formula; space group; system; method; remark; result
C on O's site with added H near the interface of amorphous SiO2 on amorphous InGaZnO4; -; 2.2 Å into the amorphous InGaZnO4 from interface 2; HSE06; one site in one model; total spin magnetisation in charge state -1 0.00 μ_B
4H-carborundum; -; Mg–O complex (Mg_Si–Oᵢ), 4H polytype, charge +1, spin 1/2, on the quasi-cubic site of Si, about C1 symmetry, nucleus: O with 1 C at 1.31 Å, 1 Si at 1.70 Å and 1 Mg at 1.99 Å, part of the defect, 2.96 Å from the atom with the most spin; DD-PBE0 on HSE06 geometries; -; "eQV_zz/h at the ¹⁷O nucleus 9.34 MHz; Voronoi atomic spin population ρ 0.000 electrons"
bare β-Si3N4(0001); -; C atom (bonded to 3 C) of intact adsorbed Pt(MeCp)Me3, coverage 0.67 per nm²; HSE06 ΔSCF on r2SCAN+rVV10 geometries; "its lab check passed, but had no case like this; the surface is metastable, as it has a lower form; partly dissociated, with a bond stretched by over 18%; at best metastable, as a reacted form is lower"; C 1s binding energy (referenced to the vacuum level of the adsorbate-free surface, calibrated to one measured line) 290.71 eV
elementary step cyclo[CCH(O)CH₂CH₂CHCHCH₂CH₂]* + O* -> cyclo[CCH(O)CH₂CH₂CCHCH₂CH₂]* + OH* on the Rh(100) surface; -; -; r2SCAN+rVV10//rev-vdW-DF2; the same calculation in rev-vdW-DF2 missed its lab check; activation barrier from reactants adsorbed at infinite separation 1.18 eV
pristine Mo(110); -; "surface Mo atom (bonded to 10 Mo, and to W and 2 Cl of the adsorbate; 0.1 Å above the adsorbate-free surface's top heavy atom) beside intact adsorbed WOCl4, surface coverage 0.89 nm⁻²"; PBEsol ΔSCF on r2SCAN+rVV10 geometries; "its lab check passed, but had no case like this; partly dissociated, with a bond stretched by over 18%; at best metastable, as a reacted form is lower"; "BE(Mo 3d5/2) relative to the Fermi edge with single-line experimental calibration 227.91 eV; molybdenum 3d5/2 core-electron binding energy shift (ΔCEBE) from the same level in the substrate 0.01 eV"
amorphous InGaZnO4 with 6.9 OH per nm²; -; reaction O-H* + SiMe3(NHSiMe3) → O-SiMe3* + SiMe3(NH2) (first ligand exchange), 1.16 nm² cell; HSE06-D3(BJ)//r2SCAN+rVV10; one patch of a glass that a learned potential made; "calculated initial band gap E_g of the thin slab with its surface states 3.00 eV; highest occupied orbital energy E_HOMO of the unreacted slab (vacuum level at zero) -6.69 eV; slab LUMO energy relative to vacuum before the reaction step -3.68 eV; calculated thin-slab band gap including surface states at the transition state 3.01 eV; calculated thin-slab band gap including surface states after the reaction and removal of any gaseous product 3.00 eV; ε_HOMO of the product slab relative to the vacuum level after removal of any volatile product -6.59 eV"
amorphous phase of In-Ga-Zn-O with 2:1:3 cation stoichiometry; -; Zn atom (bonded to 4 O at 1.94 to 2.02 Å), quenched sample no. 7, free of defects; HSE06 on r2SCAN geometries; "such values missed their lab check; a learned potential made the glass"; ⁶⁷Zn quadrupole coupling C_Q (eQV_zz/h) -16.8 MHz
the reaction SiH4* + Br* → SiH3* + HBr* on Si-terminated Mo5Si3(110); -; -; harmonic transition-state theory on optB88-vdW//rev-vdW-DF2; the same calculation in rev-vdW-DF2 missed its lab check on barriers; "log10 of the forward reaction rate per site in s⁻¹ at unit coverages and 200 °C -5.2; log10 of the forward reaction rate per site in s⁻¹ at unit coverages and 300 °C -1.9; log10 of the forward reaction rate per site in s⁻¹ at unit coverages and 400 °C 0.4; base-10 logarithm of the per-site reverse rate constant in s⁻¹ at 300 °C and unit coverages 7.6"
amorphous form of Ga₂O₃; -; "O atom (bonded to 3 Ga; 2.63 Å from the defect) at an O vacancy with one H 3.0 Å away (charge -1; as H on metal; the missing O was bonded to 3 Ga; the metals nearest to the vacant site are Ga at 1.0 Å, Ga at 1.8 Å, Ga at 2.5 Å, Ga at 3.0 Å and Ga at 3.2 Å)"; r2SCAN; "such values missed their lab check; a learned potential made the glass; metals trap two of the electrons; includes a lasting rearrangement of the glass"; "¹⁷O quadrupolar coupling constant C_Q 5.83 MHz; electric field gradient asymmetry parameter 0.49"
ordered Mg₀.₇₅Cd₀.₂₅Te; P4̄3m; Bi dopant on a Te site (BiTe), ordered alloy; r2SCAN+rVV10; the spin is unsure; "m_loc(Bi), q = +1, PAW-sphere projection 0.86 μ_B; m_loc(Bi), q = 0, PAW-sphere projection 0.44 μ_B"
amorphous phase of In-Ga-Zn-O with 2:3:1 cation stoichiometry; -; "O atom (bonded to 1 In, 1 Ga and 1 Zn; 2.71 Å from the defect) at interstitial H (charge -1; as H on metal; nearest metals In at 1.9 Å, In at 2.0 Å, Ga at 2.7 Å, In at 3.1 Å and Zn at 3.2 Å)"; LAK on r2SCAN geometries; "such values missed their lab check; a learned potential made the glass; usually not the lowest form at this charge; includes a lasting rearrangement of the glass"; ¹⁷O quadrupolar coupling constant C_Q 4.91 MHz
5-layer stack of InSe in AbbA BccB AbbA BccB CaaC stacking; -; sites labeled bottom to top, uppercase for anions and lowercase for cations; HSE06 on r2SCAN+rVV10 geometries; not checked against measurements; "E_CBM(Γ) − E_vac (top side) -4.449 eV; projected weight of the lowest-energy conduction band state on layer 1 from the bottom 13 %; projected weight of the lowest-energy conduction band state on layer 2 from the bottom 24 %; projected weight of the lowest-energy conduction band state on layer 3 from the bottom 26 %; projected weight of the lowest-energy conduction band state on layer 4 from the bottom 23 %; projected weight of the lowest-energy conduction band state on layer 5 from the bottom 14 %"
Ru (elemental ruthenium); Fm3̄m; sheared along [100] on (001), cell otherwise free to relax; r2SCAN; past the first instability in r2SCAN; "volumetric strain at a shear strain of 7% 0.5 %; volumetric strain at a shear strain of 10.5% 1.0 %; volumetric strain at a shear strain of 14% 1.7 %; volumetric strain at a shear strain of 17.5% 2.7 %; volumetric strain at a shear strain of 21% 3.6 %; volumetric strain at a shear strain of 21.9% 3.9 %"
cubic (zinc-blende) ZnS(110) with H₂S adsorbed two-thirds molecularly and one-third dissociatively as SH and H, at one molecule per surface Zn site; -; "band of the Mo-Cl stretch of Cl bonded to Mo (mixed with the skeletal bend at Mo bonded to Cl, two O and S; one mode per cell) at the reacting site after the step S-H* + MoO2Cl2 → S-MoO2Cl* + HCl, cell covering 1.2 square nanometres"; rev-vdW-DF2; the product may have lower forms; average length of the stretching bonds 2.275 angstrom
N vacancy plus H close to the interface between SiO₂ and a polar face of GaN; -; 3.9 Å deep in GaN, interface 1, Ga-face (0001) GaN/SiO₂; HSE06; "one site in one model; this method missed its lab check"; Fermi contact coupling of 69Ga at the atom carrying the most spin, charge state +1 859.6 MHz
bare AlN(10-10); -; ordered monolayer of the sulfonic acid C12H26O3S (R-SO3H → RSO3* + H*, R = dodecyl, H* on a surface anion), 3.24 molecules per nm², 1 per cell; rev-vdW-DF2; "this kind of calculation missed its lab check; such tilts were far too large"; tilt angle of the tails relative to the surface normal 51 deg
a-In-Zn-O (cation ratio In:Zn = 1:2); -; "O atom (neighbours Zn at 2.00 Å (which has 4 O), In at 2.12 Å (5 O), In at 2.17 Å (5 O), In at 2.42 Å (6 O); 2.68 Å from the defect) at an O vacancy (charge +2; the missing O was bonded to 2 In and 2 Zn; nearest metals Zn at 2.2 Å, Zn at 2.7 Å, In at 2.8 Å, In at 3.0 Å and Zn at 3.1 Å)"; r2SCAN with a full core hole; "such values missed their lab check; a learned potential made the glass"; "O K-edge XAS onset shift vs. the same atom in the defect-free structure 0.12 eV; ΔE_centroid (O K-edge XAS, relative to the same atom without the defect) 0.09 eV"
a-In-Ga-O (cation ratio In:Ga = 1:5); -; Ga atom (bonded to 5 O at 1.84 to 2.10 Å), quenched sample no. 6, free of defects; HSE06 on r2SCAN geometries; "such values missed their lab check; a learned potential made the glass"; ⁷¹Ga NMR quadrupolar coupling parameter C_Q -15.1 MHz
the reaction Si2Cl6* → 2 SiCl3* on Si-terminated NbSi2(10-12) precovered with 13.7 F per nm²; -; 1.53 nm² cell; harmonic transition-state theory on RPBE//rev-vdW-DF2; "the surface itself rearranges; the barrier may be too high, as the path starts above the reactants' lowest state; the layer rearranges into a higher form than its reference, and a lower one may exist; may include a further rebuilding of the surface; no saddle, and the path may rise further; may be too fast, as any rise to the separated fragments isn't counted; the reactant is unbound in this method, so this means little"; "200 °C forward rate constant, log10(k/s⁻¹) -23.6; 300 °C forward rate constant, log10(k/s⁻¹) -17.1; 400 °C forward rate constant, log10(k/s⁻¹) -12.5"
monoclinic ZrO2; P21/c; Al on Zr's site next to C on O's site, charge +2, at a 3-fold site of O, C1 symmetry, local vibrational mode: the highest of 2, mainly a stretch of O-C; HSE06 at r2SCAN's lattice; its lab check passed, but had no case like this; harmonic frequency 1233 cm⁻¹
MgZnO2; Pmc21; W on Zn's site, an ordered alloy, with the pure elements as reservoirs; r2SCAN with HSE06 band edges; "an unsure finite-size correction; not checked against measurements"; "defect formation energy at mid-gap 0.58 eV; equilibrium charge state for a mid-gap Fermi level 3 e"
reaction Ti(CH3)2Cp2* → Ti(cyclo[CCHCHCHCH])(CH3)2(Cp)* + H* on Si-terminated C54-TiSi2(111) precovered with 3.9 N(CH3)2 per nm²; -; 1.82 nm² of surface per periodic cell; rev-vdW-DF2; "this method missed its lab check on clean surfaces' barriers; the surface itself rearranges; the layer rearranges into a higher form than its reference, and a lower one may exist; the search may have missed a lower arrangement of the layer; the barrier may be far too high, as the top wasn't joined to the reactant; no saddle, as the path falls straight to the products"; "E_max(proposed path) − E(adsorbed reactant) 2.41 eV; apparent barrier along the proposed path, referenced to the gas-phase reactant 1.85 eV"
rock-salt TaC; Fm-3m; interstitial N, in the lowest form on its migration path; RPBE; not checked against measurements; relaxation volume 11.2 Å3
interstitial O near the interface of amorphous Al2O3 on amorphous In3GaZn2O8; -; 2.5 Å into the amorphous In3GaZn2O8 from interface 2, bonded to 1 Ga + 2 In + 1 Zn at charge +1, bonded to 3 In + 1 Zn at charge -2; HSE06; "one site in one model; the glass itself may hold the carrier; the defect moves or rebonds away from this site; this method missed its lab check; includes rebonding"; "charge transition level above the a-In₃GaZn₂O₈ VBM for +1 → 0, at the fixed geometry of the initial charge state 2.72 eV; E_rel (q: +1 → 0, after the vertical transition) 1.88 eV; ΔQ (+1/0) 6.7 amu^½ Å"
outward B diffusion at CoAl(110) (Al/Co termination); -; areal density 1.5 B atoms/nm², from the strongest binding site no more than 2.15 Å below the surface to the strongest one on it; RPBE + harmonic transition-state theory on rescaled rev-vdW-DF2 geometries and vibrations; "not checked against measurements; run without spin, though it may be magnetic; a host atom moved far off its site"; "lg(k/s⁻¹) at 200 °C 2.8; lg(k/s⁻¹) at 300 °C 4.5; lg(k/s⁻¹) at 400 °C 5.7"
gas-phase dissociation MnCp(CO)(NH3) → MnCp(CO) + NH3; -; -; PBE0-D3(BJ)//ωB97X-D3(BJ); "not checked against measurements; a ground state's spin is unsure"; D_0 0.44 eV
the aqueous cleavage of the Si-H bond of Si(SiH3)F2-H (a cluster model of silicon) by HF with H3O⁺; -; 3 further explicit waters, etchant at 1 mol/L, its parts already together, associative path; ωB97M-V/SMD//B3LYP-D4; this method missed its lab check; "Gibbs free energy of the reactant complex relative to the separated reactants at 25 °C 31.0 kJ/mol; ΔG_IM relative to the sum of the isolated reactants (adduct intermediate, T = 25 °C) 35.4 kJ/mol; relative Gibbs energy of TS2 (Si-H cleavage and H transfer, 25 °C, separated reactants = 0) 66.7 kJ/mol; Gibbs free energy change from the separated reactants to the product complex at 25 °C -81.9 kJ/mol"
aqueous conversion of [La(C4H3O6)(H2O)6] (tricapped trigonal prismatic, singlet, ligand bound by 1 alcohol O, 1 alcohol OH and 1 carboxyl O, protonated at coordinated alcohol O) to [La(C4H3O6)(H2O)5] (dodecahedral, singlet, ligand bound by 1 alcohol O, 1 alcohol OH and 1 carboxyl O, protonated at coordinated alcohol O); -; "balanced by liquid water; ligand, in any protonation state: L-tartrate"; r2SCAN-D4/SMD//B3LYP-D4 with no outer waters; not checked against measurements; standard Gibbs energy change (ΔG°, 25 °C) -0.3 kJ/mol
MgO (magnesium monoxide); Fm3̄m; B–B complex (BMg–BMg), charge +2, Ci symmetry, local vibrational mode: the 2nd highest of 8, shared by the defect's B and B; PBEsol at r2SCAN's lattice; its lab check passed, but had no case like this; harmonic frequency 1197 cm⁻¹
sublimation In2(C12H27O4Si)2(Me)4(s) → In2(C12H27O4Si)2(Me)4(g) (C12H27O4Si has SMILES CC(C)(C)O[Si]([O-])(OC(C)(C)C)OC(C)(C)C); -; molecular crystal, space group Pnn2, 2 formula units per primitive cell, hypothetical packing copied from the Al analogue; rev-vdW-DF2; "this method missed its lab check on differences between like compounds; the real compound may be bridged, and far less volatile; this functional's sublimation energies depend on the pseudopotentials"; "E_sub (no ZPE or thermal corrections) 163.0 kJ/mol; heat of sublimation at 298 K (approximated as static energy − 2RT) 158.0 kJ/mol; cohesive energy of the crystal relative to unrelaxed molecules 170.1 kJ/mol; energy change on relaxing an isolated molecule from its crystal geometry -7.1 kJ/mol"
clean Cu₂O(111); -; "surface Cu atom (bonded to H and O; 1.0 Å below the adsorbate-free surface's top heavy atom; one of 2 alike) beside reacted SiH4 (split into SiH3 (on Cu and O) and H (on Cu)), surface coverage 0.81 nm⁻²"; r2SCAN ΔSCF on r2SCAN+rVV10 geometries; "its lab check passed, but had no case like this; another termination may be more stable; the surface is metastable, as it has a lower form; includes a rearrangement of the slab; its calibration, in a metal, may not carry over; other products may be lower; less sure for a transition metal in a compound"; Cu 2p3/2 binding energy (referenced to the vacuum level of the adsorbate-free surface, calibrated to one measured line) 937.78 eV
bare amorphous HfO₂; -; recoil ejection of O from the surface, O sitting 2.20 Å below the top atom, 4-fold coordinated to substrate Hf, one run after a 11.48 eV kick straight out along the normal, lateral cell area 1.19 nm², 0 K; r2SCAN molecular dynamics; a learned potential made the glass; "ΔPE at 48.05 fs 9.35 eV; ΔPE at 61.43 fs 9.70 eV; ΔPE at 73.87 fs 10.05 eV"